Compound, Space group, Case, Theory, Remark, Fermi-contact hyperfine coupling a for silicon-29 [MHz], ²⁹Si anisotropic hyperfine parameter b (with A∥ = a + 2b) [MHz]
diamond cubic Si, Fd-3m, "Sn on Si's site next to a vacancy of Si, charge +1, spin 1/2, about C2h symmetry, nucleus: Si with 3 Si at 2.34 to 2.39 Å and 1 Sn at 2.89 Å, 3.86 Å from the atom with the most spin, mean of 4 alike", r²SCAN on HSE06 geometries, "sensitive to the k-mesh; rough, as it's sensitive to the k-mesh; the isotropic part lacks core polarization", -35.6, -6.27
4H-SiC, P63mc, "P on C's site next to interstitial H, 4H polytype, charge +1, spin 1/2, on the hexagonal site of C, about Cs symmetry, nucleus: Si with 3 C at 1.85 to 1.86 Å and 1 P at 2.18 Å, 3.88 Å from the atom with the most spin", r²SCAN on HSE06 geometries, this charge is never the stable one; the isotropic part lacks core polarization, -82.2, -16.9
beta-Si3N4, P63/m, "As on N's site, charge +1, spin 1/2, on the N site with 3 Si at a mean 1.73 Å, about C3h symmetry, nucleus: Si with 4 N at 1.72 to 1.74 Å, 4.39 Å from the atom with the most spin, mean of 6 alike", HSE06, this charge is never the stable one; the isotropic part lacks core polarization, -1.13, -0.27
quartz (SiO2), "P3_221, No. 154", "aluminum substitutional on silicon neighboring a germanium substitutional on silicon (AlSi–GeSi), charge 0, spin 1/2, about C1 symmetry, nucleus: Si with 4 O at 1.59 to 1.62 Å, 3.5 Å from the atom with the most spin", DD-PBE0 on HSE06 geometries, "HSE06, which gave the structure, may spread the hole too far; the isotropic part lacks core polarization", 1.32, -0.33